antifluorite K2PtCl6 by TPSS => directional harmonic mean hole mass ⟨1/mh*⟩⁻¹ 2.820 m_e
NaCrSe2 (space group R-3m), +1.5% uniaxial strain along [1-100] by PBEsol+U => directional harmonic mean hole mass ⟨1/mh*⟩⁻¹ 0.475 m_e, maximum site-projected spin moment 3.435 μ_B, E_strained − E_unstrained 1.076 meV atom⁻¹, axial stress under uniaxial loading (tensile positive) 1.266 GPa [observed: unstrained NaCrSe2 (R-3m): ordered moment = 2.36 μB (for Cr, powder neutron diffraction)]
15R-SiC by PBE => directional harmonic mean hole mass ⟨1/mh*⟩⁻¹ 0.610 m_e [observed: SiC (α, hexagonal, P63mc): hole mass = 1 m_e]
YLuH6O6 (space group No. 174) by PBE => directional harmonic mean hole mass ⟨1/mh*⟩⁻¹ 1.036 m_e